When SiH$_3$CH$_3$* → CH$_3$* + SiH$_3$* on MnP-type RhSi(011) (axes b < a < c), Si termination, 12.6 Si per nm² precoverage (1.58 nm² cell) is calculated with rev-vdW-DF2 (remark: this method missed its lab check on clean surfaces' barriers; the search may have missed a lower arrangement of the layer; it binds differently on the clean surface), the transition-state energy relative to that on the clean surface, both referenced to the gas phase is -0.16 eV. When the surface step OH_ads → H_ads + O_ads on tetragonal WSi$_2$(112) (Si-terminated) with 14.5 O per nm² preadsorbed (1.24 nm² cell) is calculated with r2SCAN+rVV10//rev-vdW-DF2 (remark: the same calculation in rev-vdW-DF2 missed its lab check on clean surfaces' barriers; the layer has a lower arrangement that the search missed; the surface itself rearranges; the layer rearranges into a lower form than its reference; may include a further rebuilding of the surface), the transition-state energy relative to that on the clean surface, both referenced to the gas phase is 0.12 eV.